adsorbate-free Mo(110), surface Mo atom (bonded to 10 Mo, and to 2 C and Ru of the adsorbate; 0.1 Å below the adsorbate-free surface's top heavy atom) beside intact adsorbed tricarbonyl(1,3-cyclohexadiene)ruthenium, adsorbed at an areal density of 0.89/nm²
functional: r2SCAN ΔSCF on r2SCAN+rVV10 geometries
remark: its lab check passed, but had no case like this
Mo 3d5/2 core-level binding energy (CLBE, Fermi-level reference, aligned to one measured peak): 227.46 eV
Mo 3d5/2 binding energy shift relative to the substrate peak: -0.44 eV
initial-state term of ΔE_B(Mo 3d5/2) relative to the substrate line: -0.40 eV
relaxation contribution to the Mo 3d5/2 chemical shift with respect to the substrate peak: -0.04 eV